First-principles data

Compound & Space group & Functional & Remark & ΔH$_{mix}$ relative to Ga$_3$AlN$_2$P$_2$ (R3m) and In$_3$AlN$_2$P$_2$ (R3m) [meV atom⁻¹] \\
\hline
In2GaAlN2P2 & Pm & TM & doubtful: it includes the strain energy of another functional's geometry & -12.37 \\